Crystal; Space group; System; Method; Remark; Result
chromium dioxide; -; (001)-oriented slab, roughly 7 Å in thickness, outermost O sites occupied by Se; r²SCAN+rVV10; -; "near-Fermi-level density of states (DOS, window half-width ≈ 0.2 eV) 0.411 states/eV per atom; spin polarisation near the Fermi level 67.40 %; largest local magnetic moment (spin contribution) 2.784 μ_B"
monoclinic ordered SnS₁.₅Se₀.₅; Pm, no. 6; 2D sheet, 1-layer; PBE+D3; doubtful; VBM depth below vacuum 6.42 eV
spinel CdCr2O4; Fd-3m; Ga substituting for Cd, 1 in 4; vdW-DF; doubtful: the moment doesn't fit the electron count, so bands are partly filled on this k-mesh; "total spin moment per cell 24.5 μ_B; largest local magnetic moment (spin contribution) 2.901 μ_B"
(112̄0)-oriented trigonal Co1 Ni2 Si6 surface; P3̄m1, no. 164; 3.8 Å thick layer; GGA-PBE; -; "mean nearest-neighbour distance 2.307 Å; geometric slab thickness excluding atomic radii 2.102 Å; minimum interatomic distance 2.287 Å"